Compound, Symmetry, Case, Method, Remark, Result
hydrogen on oxygen's site in a stack of monoclinic HfO₂(001) sandwiched between TiN(111) electrodes, -, "distance to the outermost electrode plane 2.0 Å, interface 1, neighbours: 2 Hf, 1 Ti, sheet density 6.3×10¹³ cm⁻²", PBEsol, one site in one model; the oxide holds a little charge at the Fermi level; only its sign was checked against measurements, change in the barrier to electrons at the gate electrode (positive when the effective work function goes up) -0.05 eV
N_O in amorphous In-Ga-Zn-O (In:Ga:Zn = 1:2:1), -, "charge +1, as N bonded to an O, with O bonded to Ga at 2.10 Å, In at 2.24 Å, In at 2.46 Å, and N bonded to Zn at 1.93 Å, Zn at 2.03 Å, In at 2.15 Å", r2SCAN, a learned potential made the glass, r(O–N) 1.521 Å; highest harmonic LVM wavenumber of the defect in a rigid host 744 1/cm; AIM charge q(O) of that atom -0.91 e; AIM charge q(N) of that atom -0.83 e
germanium, #227, "Ge-site Sb at the (111) ISF, net charge +1 e", PBEsol on rescaled r2SCAN geometries (VASP), not checked against measurements, "ΔE_seg (site adjacent to the fault plane, nearest position, negative = segregation favored) -0.066 eV"
"initially bare Cu(111), then modified (added F: 1.5 per nm²)", -, "recoil ejection of CuF from the surface, kick along the outward normal to the group CuF as a whole with ligands that it shared with its neighbours, which has 9 Cu-Cu and 2 F-Cu bonds to the surface and whose Cu lies 1.40 Å below the highest atom, 0.66 nm² cell at 0 K", PBEsol on r2SCAN geometries, the same calculation in r2SCAN missed its lab check on differences between elements' cohesive energies, frozen-fragment dissociation energy for loss of neutral CuF 5.30 eV